DFT results

At the r²SCAN level, Ba$_2$Cd(BO$_3$)$_2$(11-2) in C2/m, no. 12 (O termination above O and Ba) shows a displacement of surface oxygen atoms away from the middle of the slab of -0.45 Å. According to r²SCAN, Chevrel-phase LaMo$_6$Se$_8$(11-20) (a half-occupied layer of Se termination above a half-occupied layer of Se and Mo) has a displacement of surface selenium atoms away from the middle of the slab of 0.05 Å. At the r2SCAN+U level, the (010) surface of NiMnO2F2 in P2/c (ending in 2 F over Ni) shows a displacement of surface fluorine atoms away from the middle of the slab of -0.03 Å. At the r²SCAN level, the (110) surface of Ta2C in Pnnm (ending in Ta over Ta and 2 C) shows a displacement of surface tantalum atoms away from the middle of the slab of -0.17 Å. At the r²SCAN level, the (01-11) surface of Rb2NbF6 in P-3m1 (ending in 2 F over F) shows a displacement of surface fluorine atoms away from the middle of the slab of -0.08 Å. According to r²SCAN, NaLa$_2$IrO$_6$(010) in P2$_1$/c, no. 14 (O termination above O and La) has a displacement of surface oxygen atoms away from the middle of the slab of -0.34 Å. At the r²SCAN level, Ba$_2$Pd(AsO$_4$)$_2$(10-1) in C2/m, no. 12 (O termination above O) shows a displacement of surface oxygen atoms away from the middle of the slab of 0.00 Å. According to r²SCAN, silver bismuth disulfide(10-14) in R-3m, no. 166 (AgBiS$_2$ termination above AgBiS$_2$) has a displacement of surface sulfur atoms away from the middle of the slab of -0.04 Å, a displacement of surface silver atoms away from the middle of the slab of -0.09 Å and a displacement of surface bismuth atoms away from the middle of the slab of 0.04 Å.